transition-state theory on RPBE//r2SCAN+rVV10 predicts that the etch step (*Si)3SiBr + HBr(g) → (*Si)2SiBr2 + *SiH (HBr breaking the Si-Si back bond) on Si(111), with one Br on each top Si atom (1.15 nm² cell) (remark: r2SCAN+rVV10 missed its lab check on barriers; a lower path may exist) has a common logarithm of the reaction frequency per free site in s⁻¹ at 25 °C, gas supplied at 1 Torr of -77.0, a common logarithm of the reaction frequency per free site in s⁻¹ at 250 °C, gas supplied at 1 Torr of -43.1 and a common logarithm of the reaction frequency per free site in s⁻¹ at 600 °C, gas supplied at 1 Torr of -25.0. transition-state theory on HSE06-D3(BJ)//r2SCAN+rVV10 with a CCSD(T) cluster correction predicts that the etch step (*O)3SiF + HBr(g) → (*O)2SiBrF + *OH (HBr breaking the Si-O back bond) on amorphous SiO2 surface bearing 4.1 OH per square nanometer (reacting Si: initial d(Si-F) = 1.56 Å, d(Si-O) = 1.61, 1.62, 1.63 Å, 1.63 Å bond broken, 1.45 nm² supercell) (remark: r2SCAN+rVV10 missed its lab check on barriers; one patch of a glass that a learned potential made; one site of one small amorphous model; the surface is metastable, as it has a lower form) has a decadic logarithm of the barrier-crossing frequency per vacant site in s⁻¹ from the gas at 1 Torr and 25 °C of -15.3, a decadic logarithm of the barrier-crossing frequency per vacant site in s⁻¹ from the gas at 1 Torr and 250 °C of -7.7, a decadic logarithm of the barrier-crossing frequency per vacant site in s⁻¹ from the gas at 1 Torr and 600 °C of -3.6, a log10 of the forward rate constant (s⁻¹) at 25 °C, starting from the adsorbed reactant of -14.7, a log10 of the forward rate constant (s⁻¹) at 250 °C, starting from the adsorbed reactant of -3.4 and a log10 of the forward rate constant (s⁻¹) at 600 °C, starting from the adsorbed reactant of 2.5.